{"compound": "monoclinic NiCoZr₂", "space_group": "P2₁/m", "system": "pressure: 4 GPa", "method": "DFT (r2SCAN)", "remark": "without LO-TO splitting", "highest Γ-point phonon frequency [cm⁻¹]": 232}
{"compound": "trigonal AlInPAs", "space_group": "P3m1", "method": "DFT (r2SCAN)", "volume [A^3/atom]": 24.3}
{"compound": "Zn3HgSSe2Te", "space_group": "Pmm2", "method": "Stillinger-Weber (force field)", "isotropic shear modulus μ (Hill approximation) [GPa]": 30.09, "E_VRH [GPa]": 79.28, "frequency of the highest optical mode at Γ in the computed cell [cm⁻¹]": 416.6, "alloy formation enthalpy from the Pmm2 parent compounds Hg₄SSe₂Te and Zn₄SSe₂Te [meV atom⁻¹]": 7.941, "Poisson's ratio νH in the Hill approximation": 0.317, "polycrystalline longitudinal elastic wave velocity vl [km s⁻¹]": 4.337}
{"compound": "trigonal Al₂SeS", "space_group": "P3m1", "method": "DD-PBE0", "calculated minimum direct energy gap [eV]": 3.498}
{"compound": "rhombohedral PbVO₂", "space_group": "R3̄m", "method": "hybrid DFT (HSE06)", "net spin moment [Bohr magnetons per atom]": 0.49}
{"compound": "rock-salt InP", "space_group": "Fm-3m", "system": "+1% biaxial strain in the (110) plane, other dimensions held", "method": "TASK", "D(E) averaged from about 0.2 eV below to about 0.2 eV above EF [states/eV per atom]": 0.472, "average band velocity magnitude at EF [10⁵ m/s]": 6.687}
{"compound": "tetragonal TiPbO₃", "space_group": "P4mm", "system": "uniaxially strained by -2% along [100]", "method": "hybrid DFT (HSE06)", "calculated minimum direct energy gap [eV]": 3.808}
{"compound": "orthorhombic Sn₂Ag₂CaBa", "space_group": "Imm2", "system": "(100) biaxial strain, ε = -1.5%", "method": "DFT (r2SCAN)", "longest Sn bond length in the first coordination shell [Å]": 3.592, "strain perpendicular to the (100) plane [%]": 1.038}